Calculated properties

When the band of the bend of OH bonded to Si (mixed with the Si-O stretch of OH bonded to Si; motion of the slab's own bonds; the lower in wavenumber of 2 such; one mode per cell) at the reacting site before the step O-SiMe3* + HfCl4 → O-HfCl3* + SiMe3Cl (earlier: SiMe3(NMe2) binds at O-H and loses NMe2 as HNMe2) on α-cristobalite SiO2(101) with 4.9 single silanols per nm² (1.6 nm² cell) is calculated with r²SCAN+rVV10 (remark: such values missed their lab check in r2SCAN+rVV10), the harmonic normal-mode frequency is 885 cm⁻¹.